Computed values

formula	symmetry	case	method	remark	result
wurtzite AlN with Si on 6.25% of the cation sites and compensating vacancies on 2.08% of the cation sites	-	(0001) film at +3% biaxial strain, one quasi-random Al44Si3N48 cell, single domain	GGA-PBEsol	not checked against measurements	C11 318 GPa; C12 93 GPa; C13 101 GPa; C33 255 GPa; C44 118 GPa
Hf$_{0.5}$Zr$_{0.5}$O$_{2}$ (Pbcn, SG 60) with beryllium at 3.12% of cation sites, charge neutrality being kept by oxygen vacancies at 1.56% of oxygen sites	-	relaxed lattice parameters and positions (zero stress), one Zr$_{16}$Hf$_{15}$BeO$_{63}$ SQS, no configurational averaging	GGA-PBEsol	not checked against measurements	energy relative to the polar orthorhombic Pca2_1 phase 85.1 meV per formula unit
La-Ta co-doped m-Hf$_{0.5}$Zr$_{0.5}$O$_{2}$ (P21/c), 6.25 cat% La and 6.25 cat% Ta	-	0% biaxial strain relative to the polar phase's (001) plane, lowest-energy orientation for this phase, one Hf$_{14}$Zr$_{14}$La$_{2}$Ta$_{2}$O$_{64}$ SQS cell	r2SCAN+rVV10	not checked against measurements	shortest axis of the pseudocubic unit cell 5.079 Å; length of the middle pseudocubic axis 5.272 Å; largest pseudocubic lattice parameter 5.280 Å
[Ag(NH$_{3}$)(H$_{2}$O)$_{3}$]⁺(aq) ⇌ [Ag(NH$_{3}$)(OH)](aq) + 2 H$_{2}$O + H⁺(aq)	-	-	ωB97M-V/SMD//B3LYP-D4 with no outer waters and a literature proton hydration energy	this method missed its lab check; the method's mean absolute error on like measurements is 4.1 log units	negative base-10 logarithm of the acid dissociation constant at 25 °C 7.9; standard reaction Gibbs energy at 25 °C 45.0 kJ/mol
(0001) slab in vacuum with 2 cation layers cleaved from bulk wurtzite GaN (space group P6_3mc)	-	(2×2) cell, F⁻(ads) on the + face, H⁺(ads) on the − face, 3 of each per 35 Å²	one-shot HSE06 on r2SCAN+rVV10 orbitals and geometries	not checked against measurements; sensitive to the arrangement of H; the k-mesh can miss a band edge	IE (positive polar face) 7.74 eV; ionization energy of the negative polar surface 4.81 eV; E$_{ea}$ (positively polarised face) 4.45 eV; EA (negative polar face) 1.53 eV; calculated band-gap energy (counting any surface states) 3.28 eV
amorphous gallium zinc oxide with an atomic Ga:Zn ratio of 1:5	-	O atom (neighbours Ga at 1.84 Å (which has 3 O), Zn at 1.89 Å (4 O), Zn at 2.01 Å (4 O), Zn at 2.41 Å (4 O); 2.44 Å from the defect) at an O vacancy (charge +1; the missing O was bonded to 1 Ga and 3 Zn; nearest metals Ga at 1.7 Å, Zn at 1.9 Å, Zn at 2.2 Å, Zn at 2.7 Å and Zn at 3.3 Å)	HSE06 on r2SCAN geometries	not checked against measurements; a learned potential made the glass; the structure isn't a minimum in HSE06; this form is never the stable one in HSE06	contact hyperfine parameter for O-17 -25.8 MHz; ¹⁷O HFC tensor principal value of least magnitude -13.0 MHz; ¹⁷O hyperfine principal value (intermediate in magnitude) -13.5 MHz; largest-magnitude principal component of the oxygen-17 hyperfine interaction -50.9 MHz
a Ge dangling bond (backed by two Ge and one O) near the interface of SiO2 on Ge(001)	-	0.6 Å into the Ge from interface 1, total charge 0, reaction: Ge• + H2 → Ge-H + H	LC-ωPBE	one path at one site in one model; the released atom ends up bonded, not free; not checked against measurements	E$_{a}$,fwd 1.19 eV
pristine rhodium (111) substrate	-	N atom (bonded to 2 C and Si, and to Rh of the surface; one of 2 alike) of intact adsorbed SiMe2(NMe2)2, at a coverage of 1.01/nm²	PBEsol ΔSCF on r2SCAN+rVV10 geometries	not checked against measurements	N 1s XPS chemical shift vs. N bonded to 2 C and Si in BDMADMS vapor with the adsorbate-free surface's work function added 1.17 eV
amorphous In-Ga-Zn oxide (In:Ga:Zn = 4:2:3)	-	O atom (of a hydroxyl; neighbours Zn at 1.96 Å (which has 3 O), In at 2.08 Å (6 O); H at 0.970 Å; 0.97 Å from the defect) at an O vacancy holding two H (charge +2; as one H on metal and a hydroxyl; the missing O was bonded to 3 In and 1 Zn; nearest metals In at 2.0 Å, Zn at 2.1 Å, In at 2.3 Å, In at 2.7 Å and Ga at 3.1 Å)	HSE06 on r2SCAN geometries	such values missed their lab check; a learned potential made the glass	C_Q (e²qQ/h) of ¹⁷O -6.71 MHz; asymmetry η$_{Q}$ of the quadrupole coupling tensor 0.66
a 4-atom Ru cluster on bare TaC(100)	-	lowest heaped or upright form	r2SCAN+rVV10	-	shortest Ru-Ru distance in the cluster 2.42 Å; nearest-neighbour distance to surface C 1.92 Å; total Bader charge of the cluster -0.79 e; Hirshfeld net spin population N↑ − N↓ of the cluster 3.8 Bohr magnetons; binding energy of the cluster to the surface, relative to the free cluster in the same frozen geometry (positive if bound) 11.36 eV
bare Al(111)	-	surface Al atom (bonded to 9 Al, and to Cl of the adsorbate; 0.3 Å above the adsorbate-free surface's top heavy atom) beside intact adsorbed AlMe2Cl, coverage 0.91 per nm²	r2SCAN on r2SCAN+rVV10 geometries	-	ground-state partial charge on Al from Bader analysis 0.51 e; Q$_{Bader}$ of Al (final state, incl. core-hole charge) -0.72 e
glassy InGaZnO$_{4}$	-	O atom (bonded to 1 In and 3 Ga; 2.39 Å from the defect) at interstitial H (charge -1; as H on metal; nearest metals Ga at 1.6 Å, Ga at 2.6 Å, In at 2.7 Å, Zn at 2.9 Å and Ga at 3.0 Å)	HSE06 on r2SCAN geometries	such values missed their lab check; a learned potential made the glass; usually not the lowest form at this charge	C_Q (e²qQ/h) of ¹⁷O -1.77 MHz
Zn-doped wurtzite GaN with 18.8% cation substitution and compensating N vacancies on 6.25% of N sites	-	fully relaxed, single Ga$_{39}$Zn$_{9}$N$_{45}$ SQS, single domain	DFT-LDA	not checked against measurements; the gap is narrow, which makes responses unsure	C11 292 GPa; C12 118 GPa; C13 93 GPa; C33 321 GPa; C44 73 GPa
N diffusion into the Cu(100) surface	-	θ_N = 1.7 atoms/nm², lowest surface minimum → lowest subsurface minimum ≤ 2.15 Å deep	r2SCAN+rVV10 on rescaled rev-vdW-DF2 geometries	-	overall activation energy (no ZPE) 2.05 eV
Pd single atom on free-standing 1L 1T-PtSe$_{2}$ with one V_Pt	-	-	HSE06+rVV10 on r2SCAN+rVV10 geometries	not checked against measurements; may not be converged; a trap on the path costs more to leave; the highest hop lies on one face, not in the crossing	E$_{a}$ for penetration of the sheet from above, from the landing site 0.19 eV; E$_{b}$(bottom→top) through the sheet, referenced to the landing site 1.94 eV
reaction Ru(Me-amd)* + O* → Ru(CH3NC(CH3)NCH2)* + OH* on Ru(10-15)	-	Me-amd: N,N'-dimethylacetamidinate	optB88-vdW//rev-vdW-DF2	this method puts whole depositions too far uphill	ΔE of reaction with adsorbates at infinite separation 0.13 eV
free-standing single layer of 1T-SnS$_{2}$ with one adsorbed nickel atom	-	-	r2SCAN+rVV10	not checked against measurements	E$_{f}$(q = 0), μ_Ni = μ(fcc Ni) 0.46 eV
h-BN	P63/mmc	Sc on B's site	HSE	-	distance between Sc and its nearest neighbor N in the +1 charge state 1.94 Å; displacement of Sc from the lattice site in charge state +1 1.20 Å; distance between Sc and its nearest neighbor N in the 0 charge state 1.94 Å; displacement of Sc from the lattice site in charge state 0 1.02 Å; distance between Sc and its nearest neighbor N in the -1 charge state 1.96 Å; displacement of Sc from the lattice site in charge state -1 1.06 Å
diamond cubic Si	Fd-3m	Al on Si's site next to interstitial Ni, charge 0, spin 1/2, about Cs symmetry	PBEsol on HSE06 geometries	-	combined contribution of all aluminum atoms to the net spin magnetisation 0.08 electrons; combined contribution of all nickel atoms to the net spin magnetisation 0.16 electrons; combined contribution of all silicon atoms to the net spin magnetisation 0.76 electrons
bare AlN(10-10)	-	N atom (bonded to 2 C and Si, and to Al of the surface; one of 2 alike) of intact adsorbed SiMe2(NMe2)2, coverage 1.08 per nm²	HSE06 ΔSCF on r2SCAN+rVV10 geometries	not checked against measurements; at best metastable, as a reacted form is lower	N 1s photoemission peak shift on the binding-energy scale, taking N coordinated to 2 C and one Si in vapor-phase SiMe2(NMe2)2 as zero 1.82 eV
N dangling bond (backed by two Si and one Ga) near the interface of Si$_{3}$N$_{4}$ on the polar faces of GaN	-	1.1 Å into the amorphous Si3N4 from interface 1, the Ga face, (0001), of GaN against Si3N4, total charge 0, reaction: N• + H2 → N-H + H	HSE	one path at one site in one model; the released atom ends up bonded, not free; an end point may not be fully relaxed; the path dips below its end; the products have a lower arrangement; not checked against measurements	energy of the final state with respect to the neutral dangling bond plus free H$_{2}$ 0.80 eV
oxidation by aqueous H$_{2}$O$_{2}$ of the Ge–H bond in SiGe modeled as a Ge(SiH$_{3}$)$_{3}$–H cluster	-	single-step oxidation in 1 M etchant, 3 extra water molecules treated explicitly	ωB97M-V/C-PCM//B3LYP-D4	this method missed its lab check; B3LYP-D4 and ωB97M-V disagree, so the saddle may be misplaced; probably too high, as this functional overestimates saddles with a long O-O bond; ωB97M-V's barriers for Ge and SiGe are far above those from measured etch rates	Gibbs free energy barrier at 25 °C (largest rise from the reactants or any preceding minimum) 166.6 kJ/mol; decadic logarithm of the Eyring–Polanyi rate per bond in s⁻¹ at 25 °C with etchant at 1 mol dm⁻³ -16.4
amorphous In-Ga-Zn oxide (In:Ga:Zn = 1:2:1)	-	Zn atom (bonded to 4 O at 1.91 to 2.14 Å), defect-free, quenched sample 4	r²SCAN	such values missed their lab check; a learned potential made the glass; the sign means little, as η is near 1	C_Q(⁶⁷Zn) -23.1 MHz; asymmetry η$_{Q}$ of the quadrupole coupling tensor 0.92
a-Al$_{2}$O$_{3}$ with a surface OH coverage of 7.2 per nm²	-	Mo(CO)6 adsorbed on a full inhibitor layer of butyl(dimethylamino)dimethylsilane (bound by SiMe2(nBu)(NMe2) + H* → SiC6H15* + C2H7N; 2.7 per nm²), less one molecule per cell,, 1.11 nm² supercell, gas pressure 10 Pa	transition-state theory on optB88-vdW//r2SCAN+rVV10	not checked against measurements; one patch of a glass that a learned potential made; the reference layer relaxed to a lower form; the slab has a lower form; with estimated vibrations	log10 of the fractional coverage of physisorbed or chemisorbed intact molecules in equilibrium with the gas at 250 °C, not counting reactions -7.1